{"formula": "orthorhombic Ti2Ge2O5", "sg": "Pmma", "xc": "r²SCAN+U", "calculated band gap [eV]": 0.00}
{"formula": "Ga3VO6", "sg": "R3", "xc": "r²SCAN+U", "calculated band gap [eV]": 1.62}
{"formula": "trigonal BeAs2O6", "sg": "P-31m", "xc": "HSE06", "calculated band gap [eV]": 4.95}
{"formula": "Cr2Se2IBr", "sg": "Imm2", "xc": "r²SCAN+rVV10", "calculated band gap [eV]": 1.12}
{"formula": "CoPd6PtSi4", "sg": "P-62m", "xc": "r2SCAN", "calculated band gap [eV]": 0.00}
{"formula": "orthorhombic W5Si2", "sg": "Cmmm", "xc": "r2SCAN", "calculated band gap [eV]": 0.00}
{"formula": "monoclinic aluminum orthophosphate", "sg": "P2_1", "xc": "HSE06", "calculated band gap [eV]": 5.99, "experimental value": "AlPO4 (phase not stated): optical gap 8.1 eV"}
{"formula": "orthorhombic Ca3AsP", "sg": "Pnma", "xc": "HSE06", "calculated band gap [eV]": 1.69}
{"formula": "monoclinic NaScGe2S6", "sg": "C2/c", "xc": "HSE06", "calculated band gap [eV]": 2.56}
{"formula": "LiCu2NbS4", "sg": "I-4", "xc": "r2SCAN", "calculated band gap [eV]": 0.85}
{"formula": "orthorhombic MgZn2Se3", "sg": "Imm2", "xc": "r2SCAN", "calculated band gap [eV]": 2.29}
{"formula": "AgAsO3", "sg": "R-3", "xc": "HSE06", "calculated band gap [eV]": 2.21}